Computed values

## intact N$_2$ molecule in the interstitial space of amorphous In–Ga–Zn oxide (In/Ga/Zn = 2/2/1), mean over sites beside voids
HSE06 results
remark: a learned potential made the glass; not checked against measurements; a lower hop is often missed; one hop doesn't show how mobile it is; the sites that gave a value needn't be typical
lowest single-hop barrier (charge 0, N2 moves to another place): 1.24 eV

## interstitial O in amorphous In-Ga oxide (In:Ga = 1:2), mean over sites
HISS results
remark: a learned potential made the glass; not checked against measurements; it may sooner change its charge at some sites; a lower hop is often missed
lowest single-hop barrier (charge -2, the spare oxide ion moves on): 1.16 eV

## fluorine interstitial defect in amorphous In-Ga-Zn oxide of metal composition In:Ga:Zn = 1:4:1, mean over 3 sites with 1 Ga + 1 Zn around the defect's anion
HSE06 results
remark: a learned potential made the glass; not checked against measurements; a lower hop is often missed; one hop doesn't show how mobile it is
lowest single-hop barrier (charge -1, F moves to another place): 0.99 eV

## O-site F dopant in low-density a-InGaZnO$_4$ (5.24 g/cc), averaged over sites
HSE06 results
remark: a learned potential made the glass; not checked against measurements; a lower hop is often missed; one hop doesn't show how mobile it is
lowest single-hop barrier (charge +1, F moves to another place): 1.28 eV

## interstitial N$_2$ in amorphous In-Zn-O (In:Zn = 1:1), mean over sites beside voids
r²SCAN results
remark: a learned potential made the glass; not checked against measurements; a lower hop is often missed; one hop doesn't show how mobile it is
lowest single-hop barrier (charge 0, N2 moves to another place): 1.62 eV

## F on O's site in amorphous In-Ga-Zn oxide (In:Ga:Zn = 5:1:3), mean over sites
DD-PBE0 results
remark: a learned potential made the glass; not checked against measurements; a lower hop is often missed; one hop doesn't show how mobile it is
lowest single-hop barrier (charge +1, F moves to another place): 1.47 eV

## fluorine interstitial defect in amorphous In-Ga-Zn oxide of metal composition In:Ga:Zn = 3:1:2, averaged over sites
HSE06 (relaxed in HSE06) results
remark: a learned potential made the glass; not checked against measurements; a lower hop is often missed; one hop doesn't show how mobile it is
lowest single-hop barrier (charge -1, F moves to another place): 1.03 eV

## oxygen interstitial defect in amorphous In-Ga-Zn oxide of metal composition In:Ga:Zn = 4:1:1, averaged over sites
HISS results
remark: a learned potential made the glass; not checked against measurements; it may sooner change its charge at most sites; a lower hop is often missed
lowest single-hop barrier (charge -2, the spare oxide ion moves on): 1.13 eV
lowest single-hop barrier (charge 0, the O-O bond passes to another pair of O): 1.75 eV